First-principles data

| Formula | System | Method | Remark | Result |
|---|---|---|---|---|
| In in place of one Si atom in the top plane of the Si-terminated MnP-type RhSi(011) surface | lattice parameters b < a < c | rev-vdW-DF2 | this method missed its lab check on pure metals | ΔE_sub (In from InH₃(g) − 3/2 H₂(g), Si to Si(s)) -1.64 eV; E_segr from a like site at 4.2 Å depth to this site (negative if exothermic) -1.58 eV |
| substitutional Mg on one Al site 4.0 Å below the Al-terminated Al₃Ta(110) surface | - | r2SCAN+rVV10 on rescaled rev-vdW-DF2 geometries | the same calculation in rev-vdW-DF2 missed its lab check on pure metals | substitution energy of Mg for Al relative to bulk Mg and bulk Al 1.03 eV |